Computed values

hydroxylated (101) face of α-cristobalite SiO2 with 4.9 OH nm⁻² present as single silanols, band of the C-O stretch of CO bonded to Ru (the lower in wavenumber of 2 such; one mode per cell) at the reacting site after the step O-Ru(C5H5)(CO)2* + H2O → O-Ru(OH)(CO)2* + CpH (earlier: RuCpEt(CO)2 binds at O-H and loses Et as C2H6), simulation cell of 1.6 nm²; rev-vdW-DF2 (remark: the product may have lower forms); mean length of the stretching bonds 1.156 Å